Task: estimate the PBE+D3(BJ) result for trigonal Zr2SSe2Te in P3m1 (+2% uniaxial strain along [1-100]).
Answer: average strain perpendicular to the loading direction -0.633 %

Q: What does DFT (PBE) give for rhombohedral La2Zn17 in R-3m (+0.75% uniaxial strain along [1-100])?
A: The average strain perpendicular to the loading direction is -0.164 %.

Task: estimate the DFT (PBE) result for hexagonal Cr2CN in P-6m2 (-3% uniaxial strain along [0001]).
Answer: average strain perpendicular to the loading direction 0.809 %

Task: estimate the r2SCAN meta-GGA result for trigonal PbCdSSe in P3m1 (-0.5% uniaxial strain along [11-20]).
Answer: average strain perpendicular to the loading direction 0.165 %

Q: What does DFT (PBEsol) give for Ta4OsFe2Ir in R-3m (-1.2% uniaxial strain along [0001])?
A: The average strain perpendicular to the loading direction is 0.438 %.

Q: What does DFT (PBE) give for Ge3Sn in P-4m2 (-2.4% uniaxial strain along [110])?
A: The average strain perpendicular to the loading direction is 0.731 %.

Q: What does DFT (PBE) give for MnNiAl in P63/mmc (+2% uniaxial strain along [1-100])?
A: The average strain perpendicular to the loading direction is -0.520 %.

Task: estimate the r2SCAN meta-GGA result for tetragonal ZrTaCN in P4/mmm (-0.8% uniaxial strain along [001]).
Answer: average strain perpendicular to the loading direction 0.131 %

Task: estimate the DFT (PBE) result for tetragonal Mn2Fe3PdNi4 in P4mm (+1.5% uniaxial strain along [110]).
Answer: average strain perpendicular to the loading direction -0.507 %

Task: estimate the DFT (PBE) result for tetragonal Pb3ZrTi2O9 in P4mm (+2% uniaxial strain along [110]).
Answer: average strain perpendicular to the loading direction -1.695 %

Q: What does DFT (PBEsol) give for tetragonal HgZnTe2 in P-4m2 (-0.75% uniaxial strain along [110])?
A: The average strain perpendicular to the loading direction is 0.296 %.

Q: What does DFT (PBEsol) give for orthorhombic silicon dioxide in Pna21 (+1.2% uniaxial strain along [001])?
A: The average strain perpendicular to the loading direction is -0.079 %.

Task: estimate the DFT (PBE) result for trigonal cesium scandium double molybdate in P-3m1 (-0.5% uniaxial strain along [1-100]).
Answer: average strain perpendicular to the loading direction 0.180 %

Task: estimate the DFT (PBEsol) result for rhombohedral nickel monoxide in R-3m (+2% uniaxial strain along [11-20]).
Answer: average strain perpendicular to the loading direction -0.747 %

Q: What does DFT (PBEsol) give for monoclinic InCuO in P2/c (+1.5% uniaxial strain along [100]) (remark: doubtful)?
A: The average strain perpendicular to the loading direction is -0.647 %.

Task: estimate the PBE+D3(BJ) result for 3R-MoS2 in R3m (+1.6% uniaxial strain along [11-20]).
Answer: average strain perpendicular to the loading direction -0.363 %

Task: estimate the DFT (PBEsol) result for trigonal InGa2As2Sb in P3m1 (+1.2% uniaxial strain along [1-100]).
Answer: average strain perpendicular to the loading direction -0.303 %

Task: estimate the DFT (PBE) result for tetragonal BaNi2PAs in P4mm (-0.8% uniaxial strain along [110]).
Answer: average strain perpendicular to the loading direction 0.314 %

Task: estimate the DFT (PBEsol) result for tetragonal Ba2HfO4 in I4/mmm (-3% uniaxial strain along [001]).
Answer: average strain perpendicular to the loading direction 0.749 %

Q: What does PBE+D3(BJ) give for trigonal In5Ga3Se6S2 in P3m1 (+0.8% uniaxial strain along [0001])?
A: The average strain perpendicular to the loading direction is -0.090 %.

Task: estimate the DFT (PBEsol) result for wurtzite cadmium(II) sulfide (+1% uniaxial strain along [11-20]).
Answer: average strain perpendicular to the loading direction -0.369 %

Q: What does DFT (PBE) give for rhombohedral SnSi4C5 in R3m (-1.6% uniaxial strain along [0001])?
A: The average strain perpendicular to the loading direction is 0.186 %.

Q: What does DFT (PBE) give for tetragonal TiRuO4 in P-421m (-0.5% uniaxial strain along [001])?
A: The average strain perpendicular to the loading direction is 0.182 %.

Task: estimate the PBE+D3(BJ) result for trigonal HfTi4Se10 in P-3m1 (+0.75% uniaxial strain along [1-100]).
Answer: average strain perpendicular to the loading direction -0.145 %

Q: What does DFT (PBEsol) give for rhombohedral In7P5As2 in R3m (+1.2% uniaxial strain along [0001])?
A: The average strain perpendicular to the loading direction is -0.270 %.

Q: What does DFT (PBEsol) give for PbFCl-type zirconium oxide sulfide (-1% uniaxial strain along [110])?
A: The average strain perpendicular to the loading direction is 0.259 %.

Q: What does DFT (PBEsol) give for TiNbCo6 in P4/mmm (-2% uniaxial strain along [001])?
A: The average strain perpendicular to the loading direction is 0.721 %.

Task: estimate the DFT (PBEsol) result for trigonal Cd3MgSe3Te in P3m1 (+0.5% uniaxial strain along [11-20]).
Answer: average strain perpendicular to the loading direction -0.180 %

Q: What does DFT (PBE) give for trigonal CdZn2Te3 in P3m1 (-1% uniaxial strain along [1-100])?
A: The average strain perpendicular to the loading direction is 0.288 %.

Task: estimate the DFT (PBEsol) result for hexagonal Na2MgSn in P63/mmc (+1% uniaxial strain along [0001]).
Answer: average strain perpendicular to the loading direction -0.074 %

Task: estimate the DFT (PBE) result for gamma-molybdenum monocarbide in P-6m2 (-1% uniaxial strain along [0001]).
Answer: average strain perpendicular to the loading direction 0.206 %

Task: estimate the DFT (PBEsol) result for rhombohedral copper cobaltite in R3m (+1% uniaxial strain along [0001]).
Answer: average strain perpendicular to the loading direction -0.339 %